Calculated properties

| Compound | Space group | Theory | Result |
|---|---|---|---|
| GaAl2Sb2As | I-4m2 | BLYP+D3 | speed of sound (shear waves, polycrystal) 2.800 km/s; Debye temperature from elastic wave velocities 302.7 K |
| Ga2AlNP2 | Imm2 | SevenNet-l3i5 (machine-learned potential) | cell volume per atom 17 Å^3/atom |